* SrAu2 in Imma, #74, (1 2 1)-oriented surface: GGA-PBE surface formation energy 0.50 J/m2
* BaIr2Sn2 in P4/nmm, #129, (0 0 1)-oriented surface: GGA-PBE surface formation energy 0.85 J/m2
* BaIr2 in Fd-3m, #227, (1 1 1)-oriented surface, alternate slab termination: r2SCAN meta-GGA surface formation energy 0.85 J/m2
* AlB2-type ThAl2, (11-20)-oriented surface: GGA-PBE surface formation energy 1.43 J/m2
* La2LuScO6 in C2/m, #12, (1 1 -2)-oriented surface: r2SCAN meta-GGA surface formation energy 1.10 J/m2
* Cs2PdCl4 in I4/mmm, (213) surface: r2SCAN+rVV10 surface formation energy 0.18 J/m2
* BaPtP in P-6m2, #187, (11-22)-oriented surface: r2SCAN meta-GGA surface formation energy 0.73 J/m2
* Hf2Pd in I4/mmm, (103) surface: r2SCAN meta-GGA surface formation energy 1.76 J/m2